- tetragonal Au2Ba5Ga [#140]: DFT-r2SCAN Ga 4p PDOS per atom integrated over occupied states 3.3, occupied Ga 4p band center relative to the Fermi level -0.78 eV
- tetragonal Mg3Pt12Sc [#123]: DFT-r2SCAN Sc 3d PDOS per atom integrated over occupied states 1.9, occupied Sc 3d band center relative to the Fermi level -3.10 eV, Pt 5d PDOS per atom integrated over occupied states 9.0, occupied Pt 5d band center relative to the Fermi level -3.33 eV
- monoclinic C3Co3Cr4Zr2 [#15]: DFT-r2SCAN Zr 4d PDOS per atom integrated over occupied states 3.0, occupied Zr 4d band center relative to the Fermi level -3.06 eV, Cr 3d PDOS per atom integrated over occupied states 5.1, occupied Cr 3d band center relative to the Fermi level -2.53 eV, Co 3d PDOS per atom integrated over occupied states 7.7, occupied Co 3d band center relative to the Fermi level -2.52 eV
- monoclinic Br6LiRu [#12]: r2SCAN+rVV10 Ru 4d PDOS per atom integrated over occupied states 6.4, occupied Ru 4d band centre relative to the VBM -3.56 eV, Br 4p PDOS per atom integrated over occupied states 5.3, occupied Br 4p band centre relative to the VBM -1.85 eV
- orthorhombic potassium tetrahydrogallate [#62]: DFT-r2SCAN H 1s PDOS per atom integrated over occupied states 1.2, occupied H 1s band centre relative to the VBM -1.45 eV
- ThFe4P2 [Pnnm]: DFT-r2SCAN P 3p PDOS per atom integrated over occupied states 3.8, occupied P 3p band center relative to the Fermi level -4.67 eV
- orthorhombic N2Zr3 [#71]: DFT-r2SCAN Zr 4d PDOS per atom integrated over occupied states 2.7, occupied Zr 4d band center relative to the Fermi level -2.83 eV, N 2p PDOS per atom integrated over occupied states 4.1, occupied N 2p band center relative to the Fermi level -5.11 eV
- monoclinic BO3Sb [#9]: r2SCAN+rVV10 O 2p PDOS per atom integrated over occupied states 5.0, occupied O 2p band centre relative to the VBM -3.61 eV
- tetragonal BMgPtRh2 [#123]: DFT-r2SCAN Rh 4d PDOS per atom integrated over occupied states 8.4, occupied Rh 4d band center relative to the Fermi level -2.37 eV, Pt 5d PDOS per atom integrated over occupied states 8.9, occupied Pt 5d band center relative to the Fermi level -3.71 eV, B 2p PDOS per atom integrated over occupied states 2.5, occupied B 2p band center relative to the Fermi level -4.87 eV
- hexagonal CaLa3Rh2Si6 [#191]: DFT-r2SCAN La 5d PDOS per atom integrated over occupied states 2.1, occupied La 5d band center relative to the Fermi level -2.52 eV, La 4f PDOS per atom integrated over occupied states 0.2, occupied La 4f band center relative to the Fermi level -1.71 eV, Rh 4d PDOS per atom integrated over occupied states 8.4, occupied Rh 4d band center relative to the Fermi level -2.51 eV
- SrRhPdAs2 [I-4m2]: DFT-r2SCAN As 4p PDOS per atom integrated over occupied states 3.7, occupied As 4p band center relative to the Fermi level -4.11 eV
- triclinic iron(III) titanate [#1]: r2SCAN+U Fe 3d PDOS per atom integrated over occupied states 5.6, occupied Fe 3d band centre relative to the VBM -5.61 eV, Ti 3d PDOS per atom integrated over occupied states 1.9, occupied Ti 3d band centre relative to the VBM -3.66 eV, O 2p PDOS per atom integrated over occupied states 5.1, occupied O 2p band centre relative to the VBM -2.93 eV
- YHfPt4Si2 [Amm2]: DFT-r2SCAN Si 3p PDOS per atom integrated over occupied states 2.9, occupied Si 3p band center relative to the Fermi level -4.75 eV
- orthorhombic F5GaMg [#20]: DFT-r2SCAN Ga 4s PDOS per atom integrated over occupied states 0.4, occupied Ga 4s band centre relative to the VBM -5.06 eV, Ga 4p PDOS per atom integrated over occupied states 0.6, occupied Ga 4p band centre relative to the VBM -3.02 eV, F 2p PDOS per atom integrated over occupied states 5.7, occupied F 2p band centre relative to the VBM -1.57 eV
- hexagonal In9KRh2 [#191]: DFT-r2SCAN In 5p PDOS per atom integrated over occupied states 2.0, occupied In 5p band center relative to the Fermi level -3.18 eV
- Pt5Cu4Ga [P4/mmm]: DFT-r2SCAN Ga 4p PDOS per atom integrated over occupied states 2.2, occupied Ga 4p band center relative to the Fermi level -5.40 eV